Cu1 F6 Li1 Tl1 in P-31c | DFT (r2SCAN) | energy separation to the next valence band of the same spin: 0.70 eV
double perovskite Sr2GdRuO6 | DFT (r2SCAN) | energy separation to the next valence band of the same spin: 0.06 eV
F4 Fe1 Sn1 in P21/c | r2SCAN+U | energy separation to the next valence band of the same spin: 0.94 eV
Cr1 O6 Ra2 U1 in Fm-3m | r2SCAN+U | energy separation to the next valence band of the same spin: 0.97 eV | magnitude of the VBM offset between spin channels: 0.24 eV
Sr5Cr2N6 in C2/c | DFT (r2SCAN) | energy separation to the next valence band of the same spin: 0.00 eV
BaCuHg2F8 in P-1 | DFT (r2SCAN) | energy separation to the next valence band of the same spin: 0.01 eV
Cs2 Rh1 S4 V1 in Fddd | r2SCAN+rVV10 | energy separation to the next valence band of the same spin: 0.00 eV
Cr1 O24 P6 Sn2 Ti3 in R3 | r2SCAN+U | energy separation to the next valence band of the same spin: 2.27 eV | magnitude of the VBM offset between spin channels: 2.54 eV